DFT results

Formula & System & Theory & Remark & Result \\
\hline
tetragonal germanium dioxide & antimony dopant on a germanium site, 1 in 8 & SevenNet-0 (machine-learned potential) & - & substitution energy 1.56 eV \\
2H-molybdenum disulfide & neutral molybdenum interstitial, 24-atom cell & DFT (LDA) & doubtful & total spin magnetic moment of the cell 0.000 μ_B \\